| formula | space group | case | theory | result |
|---|---|---|---|---|
| tetragonal AgPbSeF | P4/nmm | (001)-plane biaxial strain: -1% | CHGNet 0.3.0 (machine-learned potential) | strain energy 0.693 meV/atom; mean in-plane stress (negative in compression) -0.505 GPa |
| tetragonal SrMgPtGe2 | I-4m2 | (001)-plane biaxial strain: +2.25% | PET-MAD-S 1.6 (machine-learned potential) | strain energy 6.678 meV/atom; mean in-plane stress (negative in compression) 2.237 GPa |
| zinc-blende BeO | - | (001)-plane biaxial strain: -3% | DFT (PBEsol) | strain energy 15.43 meV/atom; mean in-plane stress (negative in compression) -12.20 GPa |
| rhombohedral HgBe3S3Se | R3m | uniaxially strained by -1% along [11-20] | vdW-DF2 | strain energy 0.559 meV/atom; uniaxial stress σ (positive in tension) -0.901 GPa |